| Crystal | Theory | Remark | Insulator density [g/cm3] | ion-clamped dielectric constant of the insulator |
|---|---|---|---|---|
| amorphous HfₓTi₁₋ₓO₂ (x = 0.9) deposited on ML WSe₂ | r2SCAN | a learned potential made the glass; this method failed its lab check | 8.658 | 4.245 |
| amorphous Ta₀.₈Mg₀.₂O₁.₆N₀.₄ deposited on GaN | r2SCAN | a learned potential made the glass | 7.190 | 4.532 |
| amorphous Ge0.7Zr0.3O2 on monolayer WS2 | r2SCAN | a learned potential made the glass; this method failed its lab check | 3.943 | 2.972 |
| amorphous In0.8Mg0.2O1.4 on GaN | r2SCAN | a learned potential made the glass | 6.201 | 4.276 |
| amorphous Sr₀.₅Ti₀.₅O₀.₉₁N₀.₃₉ deposited on GaN | r2SCAN | a learned potential made the glass | 3.935 | 4.196 |
| amorphous Lu₀.₅Sr₀.₅O₀.₉₁N₀.₂₃ deposited on 4H-SiC | r2SCAN | a learned potential made the glass | 6.421 | 3.838 |
| amorphous Zr0.8Hf0.2O2 on Si | r2SCAN | a learned potential made the glass; this method failed its lab check | 6.106 | 4.510 |
| amorphous Ho₂Ti₂O₇ deposited on 4H-SiC | r2SCAN | a learned potential made the glass | 6.080 | 4.228 |
| amorphous Si₀.₉Mg₀.₁O₁.₉ deposited on Si | r2SCAN | a learned potential made the glass; this method failed its lab check | 2.335 | 2.215 |
| amorphous Si₃N₄ deposited on SiGe | r2SCAN | a learned potential made the glass; this method failed its lab check | 2.773 | 3.871 |
| amorphous Ga₂Ge₂O₇ deposited on ML WSe₂ | r2SCAN | a learned potential made the glass; this method failed its lab check | 4.064 | 2.834 |
| amorphous Hf₀.₉Al₀.₁O₁.₁₉N₀.₅₁ deposited on ML MoS₂ | r2SCAN | a learned potential made the glass; this method failed its lab check | 9.011 | 4.977 |
| amorphous P₀.₇Sc₀.₃O₂.₂ deposited on InGaP₂ | r2SCAN | a learned potential made the glass; this method failed its lab check | 2.296 | 2.339 |
| amorphous ZrₓSn₁₋ₓO₂ (x = 0.6) deposited on GaN | r2SCAN | a learned potential made the glass | 5.477 | 4.143 |
| amorphous Dy₀.₉Si₀.₁O₁.₃₃N₀.₁₅ deposited on 4H-SiC | r2SCAN | a learned potential made the glass | 7.778 | 3.939 |
| amorphous La1O1.29N0.14 on AlGaAs2 | r2SCAN | a learned potential made the glass; this method failed its lab check | 6.147 | 4.568 |
| amorphous Hf₀.₈Al₀.₂O₁.₉ deposited on Si | r2SCAN | a learned potential made the glass; this method failed its lab check | 7.823 | 3.777 |
| amorphous Al2Hf2O7 on InGaAs2 | r2SCAN | a learned potential made the glass; this method failed its lab check | 6.537 | 3.517 |
| amorphous LaO₁.₀₉N₀.₂₇ deposited on ML MoTe₂ | r2SCAN | a learned potential made the glass; this method failed its lab check | 5.848 | 4.735 |
| amorphous Y₀.₆Zn₀.₄O₁.₃ deposited on InAs | r2SCAN | a learned potential made the glass; this method failed its lab check | 5.097 | 3.816 |
| amorphous Hf0.9Zn0.1O1.16N0.5 on 4H-SiC | r2SCAN | a learned potential made the glass | 9.276 | 5.046 |
| amorphous Hf₀.₈Ti₀.₂O₁.₄₅N₀.₃₆ deposited on Ge | r2SCAN | a learned potential made the glass; this method failed its lab check | 8.243 | 4.858 |
| amorphous Ti₀.₆Mg₀.₄O₁.₆ deposited on 4H-SiC | r2SCAN | a learned potential made the glass | 3.308 | 4.032 |
| amorphous B0.9Ti0.1O1.55 on GaAs | r2SCAN | a learned potential made the glass; this method failed its lab check | 1.670 | 2.120 |
| amorphous Be0.6Mg0.4O0.73N0.18 on monolayer MoS2 | r2SCAN | a learned potential made the glass; this method failed its lab check | 2.557 | 3.029 |
| amorphous Zr₀.₇La₀.₃O₁.₈₅ deposited on Si | r2SCAN | a learned potential made the glass; this method failed its lab check | 5.411 | 4.270 |
| amorphous Al₀.₇Zr₀.₃O₁.₆₅ deposited on GaN | r2SCAN | a learned potential made the glass | 3.708 | 3.218 |
| amorphous Ga₀.₈La₀.₂O₁.₀₉N₀.₂₇ deposited on GaN | r2SCAN | a learned potential made the glass | 5.252 | 3.920 |
| amorphous Be₀.₇Hf₀.₃O₁.₃ deposited on GaN | r2SCAN | a learned potential made the glass | 5.580 | 3.294 |
| amorphous Zr₀.₉La₀.₁O₁.₉₅ deposited on 4H-SiC | r2SCAN | a learned potential made the glass | 5.356 | 4.471 |
| amorphous ErO₀.₉₁N₀.₃₉ deposited on ML MoSe₂ | r2SCAN | a learned potential made the glass; this method failed its lab check | 8.731 | 4.545 |
| amorphous Ga₂Zr₂O₇ deposited on InGaAs₂ | r2SCAN | a learned potential made the glass; this method failed its lab check | 4.960 | 3.834 |